We ran SCAN on Al3InO6 [R3] and found that its hole mass (harmonic mean over directions) is 2.097 m_e.
When ScInO3 [P63/mmc] (on the lattice of ScGaO3) is calculated with mBJ, the hole mass (harmonic mean over directions) is 1.462 m_e.
We ran PBE+D3(BJ) on Cd3MgS2Se2 [Amm2] (+2.4% isotropic strain within the (010) plane) and found that its hole mass (harmonic mean over directions) is 0.313 m_e, its energy relative to the unstrained cell is 7.041 meV/atom and its mean in-plane stress, positive in tension is 1.931 GPa.
When K2SbNbO6 [Pmm2] is calculated with r²SCAN (remark: doubtful), the hole mass (harmonic mean over directions) is 1.260 m_e.
When TaVO5 [P21/m] (+2.4% biaxial strain in the (001) plane) is calculated with PBE, the hole mass (harmonic mean over directions) is 2.310 m_e, the energy relative to the unstrained cell is 7.684 meV/atom and the mean in-plane stress, positive in tension is 3.723 GPa.
When Tl2CdSe2O6 [R-3m] is calculated with PW91, the hole mass (harmonic mean over directions) is 1.596 m_e.
When Sc3Al2N5 [C2/m] is calculated with revPBE, the hole mass (harmonic mean over directions) is 0.428 m_e.
When SnSiO4 [Pc] (+4.5% isotropic strain within the (001) plane) is calculated with PBEsol (remark: doubtful), the hole mass (harmonic mean over directions) is 5.311 m_e.
When Ti2SnBaO6 [Pmm2] is calculated with r²SCAN, the hole mass (harmonic mean over directions) is 1.417 m_e.
When defect chalcopyrite CdGa2Te4 [I-4] (-2% biaxial strain in the (100) plane) is calculated with PBEsol, the hole mass (harmonic mean over directions) is 0.184 m_e, the energy relative to the unstrained cell is 4.444 meV/atom and the mean in-plane stress, positive in tension is -1.108 GPa.
When Li2TaSbO6 [R3] is calculated with PW91 (remark: doubtful), the hole mass (harmonic mean over directions) is 2.280 m_e.
When AlGaIn2S5O [Cm] (-1.2% uniaxial strain parallel to [010]) is calculated with PBEsol (remark: doubtful), the hole mass (harmonic mean over directions) is 0.636 m_e.
When GeF2 [Pnma] (-1.5% isotropic strain within the (001) plane) is calculated with LDA (remark: doubtful), the hole mass (harmonic mean over directions) is 3.402 m_e.
We ran AM05 on ZrSn3S8 [R-3m] (-0.8% uniaxial strain along [0001]) and found that its hole mass (harmonic mean over directions) is 1.042 m_e.
We ran PBE+D3 on cubic K3Sb (pressure: 1 GPa) (remark: doubtful) and found that its hole mass (harmonic mean over directions) is 0.523 m_e.
We ran PBE on Al4P2AsSb [Pmm2] (pressure: 6 GPa) and found that its hole mass (harmonic mean over directions) is 0.356 m_e.
When NbTaLi2O6 [R-3] is calculated with PBE, the hole mass (harmonic mean over directions) is 1.848 m_e.
We ran PBE on Zn3CdF8 [Pm-3m] and found that its hole mass (harmonic mean over directions) is 2.352 m_e.
We ran r²SCAN on Al2Ga4P5As [Pmm2] (-1.5% uniaxial deformation along [010], cell otherwise fixed) and found that its hole mass (harmonic mean over directions) is 0.262 m_e.
When Al5GaP3As3 [P3m1] is calculated with PBEsol+D3(BJ), the hole mass (harmonic mean over directions) is 0.297 m_e.
When Al6GaPAs6 [Imm2] (+4.5% shear deformation between [010] and [100]) is calculated with LAK, the hole mass (harmonic mean over directions) is 0.304 m_e.
When 2H-SnS2 (ε_biax = +1.6% in the (0001) plane, all other strains zero) is calculated with GLLB-SC, the hole mass (harmonic mean over directions) is 0.557 m_e.
We ran LDA+U on WCdZn2O6 [Imm2] (remark: doubtful) and found that its hole mass (harmonic mean over directions) is 1.247 m_e.
When NiIn2F4 [I4/mmm] is calculated with PBEsol (remark: not the ground state), the hole mass (harmonic mean over directions) is 2.028 m_e and the largest spin moment on one atom is 1.636 μB.
We ran WC on Mg2SnSiN4 [I-4] and found that its hole mass (harmonic mean over directions) is 1.075 m_e.
We ran PBEsol on LaYLu2O6 [Pm] and found that its hole mass (harmonic mean over directions) is 1.078 m_e.
When cubic GaAs (ε_biax = -2.4% in the (001) plane, all other strains zero) is calculated with PBEsol, the hole mass (harmonic mean over directions) is 0.062 m_e. Experimentally, unstrained GaAs (F-43m) has a hole mass of 0.45 m_e (300 K).
When h-BN [P63/mmc] (+1% uniaxial strain parallel to [11-20]) is calculated with GFN1-xTB (tight binding) (remark: doubtful), the hole mass (harmonic mean over directions) is 1.260 m_e.
We ran GLLB-SC on Sc3InO6 [Pm] (pressure: 4 GPa) (remark: doubtful) and found that its hole mass (harmonic mean over directions) is 1.701 m_e.
When MoW2O9 [Cmmm] is calculated with PBEsol (remark: doubtful: the gap is so narrow that the bands may be inverted), the hole mass (harmonic mean over directions) is 1.845 m_e.
We ran PBE+D3(BJ) on HgPbSe2 [R3m] and found that its hole mass (harmonic mean over directions) is 0.471 m_e, its shear modulus (Hill average) is 5.43 GPa, its Young's modulus (Hill average) is 15.18 GPa, its elastic constant C11 is 47.92 GPa and its elastic constant C12 is 27.01 GPa.
We ran PBEsol on PbRbI3 [Cmcm] (remark: doubtful) and found that its hole mass (harmonic mean over directions) is 0.517 m_e.